Crystal; Space group; System; Functional; Remark; Result
ordered MoSe₁.₇₅S₀.₂₅; Cm; -; HSE06@PBE; -; calculated minimum direct energy gap 1.562 eV
Sc₂GeSiO₇; Cm; -; MACE-MPA-0 (machine-learned potential); without LO-TO splitting; highest Γ-point phonon frequency 1013 1/cm
IrCoRuSi₆; Imm2; -; DFT-LDA; -; mean density of states in a window of roughly ±0.2 eV centred on EF 0.347 states/eV per atom
h-BN; P6₃/mmc; uniaxial ε_[11-20] = +2%, ε⊥ = 0; rev-vdW-DF2; -; "strain energy per atom 9.425 meV per atom; uniaxial stress σ (positive in tension) 16.61 GPa"
MoS₂; -; sheet; DFT (PBEsol); -; effective mass of electrons 0.45 m_e
Al₃PtLa; I4mm; -; PET-MAD-S 1.6 (machine-learned potential); -; wavenumber of the lowest-lying optical phonon at the Brillouin zone centre (negative if imaginary) 73.34 1/cm
Ge2SiN4; Cc; +3.38% shear strain between [010] and [001]; r2SCAN meta-GGA; -; effective mass of electrons 0.30 m_e
SiP2O7; P63/m; -1% biaxial strain in the (0001) plane; DFT (PBEsol); -; "hole effective mass (harmonic mean over directions) 1.862 m_e; strain energy per atom 1.462 meV per atom; mean in-plane stress σ∥ (positive = tensile) -1.485 GPa"
CdIn2SnO6; P-6m2; -; PBEsol+D3(BJ); -; mean density of states in a window of roughly ±0.2 eV centred on EF 0.092 states/eV per atom
Al₄Ni₃Pt; P4/mmm; +2.4% equibiaxial strain in (001), other strain components zero; DFT (PBEsol); doubtful: it includes the strain energy of another functional's geometry; strain energy per atom 33.40 meV per atom
ZrWS₄; P-6m2; using the WMoS₄ cell parameters; DFT (PBEsol); doubtful; mean density of states in a window of roughly ±0.2 eV centred on EF 0.209 states/eV per atom
Ti₂PN; P4/mmm; 6 GPa; DFT (PBE); -; volume change -3.190 %